cubic CuSc5S8 [F-43m] was studied in r²SCAN, where its distance to the next valence band equals 0.00 eV. BaHCl3 [P21/c] was studied in r²SCAN+rVV10, where its quadrupole coupling size (H) equals 0.079 MHz and its highest NQR line (H) equals 0.060 MHz. Within r²SCAN+rVV10, trigonal Cs3RbW2S8 [P-3m1] is found to have an electron mass (in the ab plane) of 1.4 m_e and an electron mass (along c) of 2.4 m_e. Ca2Pd4Sn3 [Cmce] was studied in r²SCAN, where its interband ε2 (0.5 eV) equals 88, its interband ε2 (0.75 eV) equals 62, its interband ε2 (1 eV) equals 39, its interband ε2 (1.25 eV) equals 26, its interband ε2 (1.5 eV) equals 18 and its interband ε2 (2 eV) equals 9.7. tetragonal SrAgTe2S4 [I-42m] was studied in r²SCAN, where its resistivity times mean free path along worst axis equals 44.3 ×10⁻¹⁶ Ω m². Within r²SCAN+rVV10 shifted to the HSE06 gap, hexagonal Cs3Er2I9 [P63/mmc] (remark: 4f levels left out) is found to have an onset of direct absorption at 1 per μm of 3.83 eV, a theoretical onset above band gap of 0.29 eV, an onset of direct absorption at 10 per μm of 4.25 eV, a direct absorption at 589 nm of 0.00 per μm and an efficiency of an ideal solar cell 0.5 μm thick by direct absorption of 0.3 %. monoclinic Na3YBr6 [P21/c] was studied in r²SCAN+rVV10, where its bulk over shear modulus equals 2.10, its longitudinal sound speed equals 3.07 km/s, its transverse sound speed equals 1.66 km/s, its mean sound speed equals 1.85 km/s, its Debye temperature equals 180 K and its minimum lattice thermal conductivity equals 0.38 W/(m K). tetragonal HfAg4 [I4/m] was studied in r²SCAN (remark: metallic, and in good metals electrons carry most of the heat), where its bulk over shear modulus equals 3.04, its longitudinal sound speed equals 3.91 km/s, its transverse sound speed equals 1.87 km/s, its mean sound speed equals 2.10 km/s, its Debye temperature equals 240 K and its minimum lattice thermal conductivity equals 0.63 W/(m K). Within r²SCAN, La2AgZn4Al3 [P-4m2] is found to have a nearest neighbours (Zn–Al) of 2.51 Å, a nearest neighbours (Ag–Zn) of 2.61 Å and a nearest neighbours (La–Al) of 3.32 Å. Within r²SCAN shifted to the HSE06 gap, cubic K4AgNp3O12 [Im-3m] is found to have a refractive index at long wavelengths of 2.08, an electronic permittivity of 4.33, a refractive index at 589 nm of 2.17, an onset of direct absorption at 1 per μm of 2.98 eV, a theoretical onset above band gap of 0.62 eV and an onset of direct absorption at 10 per μm of 3.89 eV. Within r²SCAN+rVV10 shifted to the HSE06 gap, tetragonal RbAtCl4 [I4/mcm] is found to have a refractive index at 589 nm (across c) of 1.90 and a refractive index at 589 nm (along c) of 2.16. Ta2RhAu [P4/mmm] was studied in r²SCAN, where its plasma frequency equals 6.12 eV, its rms Fermi velocity equals 5.32 ×10⁵ m/s, its resistivity times mean free path equals 7.45 ×10⁻¹⁶ Ω m², its lowest plasma frequency equals 5.09 eV, its highest plasma frequency equals 6.58 eV and its resistivity times mean free path along best axis equals 6.36 ×10⁻¹⁶ Ω m². Within r²SCAN, cubic Sr2Ca6IrPd [Fm-3m] is found to have a shear modulus of 15.5 GPa, a Young's modulus of 39.2 GPa, a Poisson ratio of 0.26, a density of 3.20 g/cm³, a hydrostatic bulk modulus of 27.7 GPa and a universal anisotropy index of 0.15. Within r²SCAN, orthorhombic Zr3Fe4Ge2Si2 [Immm] is found to have a mean Bader basin volume (Zr) of 14.0 Å³, a mean Bader basin volume (Fe) of 13.1 Å³, a mean Bader basin volume (Ge) of 20.4 Å³ and a mean Bader basin volume (Si) of 15.8 Å³. MnCoAlB2 [Amm2] was studied in r²SCAN, where its plasma frequency equals 3.02 eV, its rms Fermi velocity equals 2.61 ×10⁵ m/s, its resistivity times mean free path equals 14.7 ×10⁻¹⁶ Ω m², its lowest plasma frequency equals 2.39 eV, its highest plasma frequency equals 3.86 eV and its resistivity times mean free path along best axis equals 9.49 ×10⁻¹⁶ Ω m². Within r²SCAN+U+rVV10, monoclinic Ca2MnSnCl8 [P2/m] is found to have an electron mass (along b) of 0.65 m_e, an electron mass (at 4° from the normal to the ab plane) of 1.6 m_e and an electron mass (at 4° from a) of 17 m_e.